Computed values

MoOF* dissociation to MoO* + F* at the (110) surface of molybdenum by rev-vdW-DF2 (remark: this method missed its lab check) → activation energy (E$_{a}$) relative to the adsorbed reactant state 0.78 eV
BNB* dissociation to BN* + B* at the (0001) surface of ruthenium by optB88-vdW//rev-vdW-DF2 (remark: the same calculation in rev-vdW-DF2 missed its lab check) → activation energy (E$_{a}$) relative to the adsorbed reactant state 1.61 eV
reaction Ir(acac)(CO)2* → Ir(acac)(CO)* + CO* on Ir(111), acac: acetylacetonate by rev-vdW-DF2 (remark: this method missed its lab check) → activation energy (E$_{a}$) relative to the adsorbed reactant state 0.42 eV, energy of the activated complex relative to the reactant in the gas phase -2.57 eV